Calculated properties

[r2SCAN+U] Y2FeCrO6 (P2_1/c): calculated energy band gap = 1.94 eV